| compound | space group | system | functional | result | measured |
|---|---|---|---|---|---|
| Ni3N | P6322 | +1% uniaxial strain along [1-100] | r²SCAN | lattice constant a 4.603 angstrom; unit cell dimension c 4.226 angstrom; density 8.197 g/cm^3; mean nearest-neighbor separation 1.863 angstrom; shortest center-to-vertex distance in the Ni coordination polyhedron 1.861 angstrom; longest Ni–neighbour distance in the first coordination sphere 1.869 angstrom | Ni3N (hexagonal, P6322): a = 4.62, c = 4.3 Å (recovered from 20 GPa and 2000 K, electron diffraction); unstrained Ni3N (hexagonal, P6322): density 7.66 g/cm³ |
| CrLiRb2I6 | No. 164 | biaxially strained by -1.5% in the (0001) plane | GGA-PBEsol | lattice constant a 7.761 angstrom; unit cell dimension c 6.901 angstrom; density 4.572 g/cm^3; mean nearest-neighbor separation 2.947 angstrom; shortest center-to-vertex distance in the Li coordination polyhedron 2.883 angstrom; longest Li–neighbour distance in the first coordination sphere 2.883 angstrom | - |